First-principles data

According to r²SCAN, La₃YCu₂O₈ in No. 99 has an ab-plane effective electron mass of 0.52 mₑ.

According to r2SCAN+rVV10, C₁₆H₁₇N in No. 4 has an effective electron mass at 4° to the a direction of 2.1 mₑ, an electron effective mass along b of 2.4 mₑ and an electron effective mass at 4° from the normal to the ab plane of 5.8 mₑ.

According to r2SCAN+rVV10, CsAgBiBr₆ in No. 5 has an electron effective mass along b of 6.5 mₑ and an electron effective mass along [100] of 27 mₑ.

At the r2SCAN+rVV10 level, K₃DyY₂Se₆ in No. 12 shows an electron effective mass along [100] of 0.47 mₑ, an electron effective mass along b of 0.47 mₑ and an out-of-plane (⊥ ab) electron effective mass m* of 0.73 mₑ.

According to r2SCAN+rVV10, KGdZnTe₃ in No. 63 has an electron effective mass along [100] of 1.3 mₑ, a m_e* along c of 3.0 mₑ and an electron effective mass along b of 4.5 mₑ.

Experimentally, BP (zincblende, F-43m) has an electron mass of 0.67 m_e (300 K). At the r²SCAN level, BP in No. 166 shows an ab-plane effective electron mass of 0.42 mₑ and a m_e* along c of 0.25 mₑ.

According to r²SCAN, InNbF₆ in No. 166 has an ab-plane effective electron mass of 7.7 mₑ and a m_e* along c of 14 mₑ.

At the r2SCAN+U level, KMo(SO₄)₂ in No. 147 shows an ab-plane effective electron mass of 6.3 mₑ.

At the r2SCAN+rVV10 level, Ba₂PdPH in No. 11 shows an electron m* at 10° relative to the c axis of 0.52 mₑ, an electron effective mass along b of 0.77 mₑ and an electron mass in a direction 10° away from the perpendicular to the b–c plane of 0.85 mₑ.

According to r2SCAN+rVV10, C₁₂H₄F₄I₂N₂ in No. 2 has an effective electron mass at 2° to the a direction of 2.6 mₑ and an electron effective mass m* along a direction tilted 3° from the reciprocal axis b* of 8.5 mₑ.

At the r²SCAN level, Th9PaO20 in P-1 shows an effective mass of electrons at an angle of 17° to [011] of 7.1 mₑ and an effective electron mass at 2° to the a direction of 14 mₑ.

According to r2SCAN+U, NiMn₄O₈ in No. 12 has an electron effective mass at 2° from the normal to the ab plane of 1.6 mₑ, an electron effective mass along b of 2.3 mₑ and an effective electron mass at 2° to the a direction of 3.1 mₑ.